Calculated properties

ZnCd3Se4O12 (space group P-1)
functional: PBE+D3
remark: doubtful: it includes the strain energy of another functional's geometry
energy of mixing ΔE_mix (reference states: CdSeO₃ and ZnSeO₃, both in space group Pnma): 4.527 meV/atom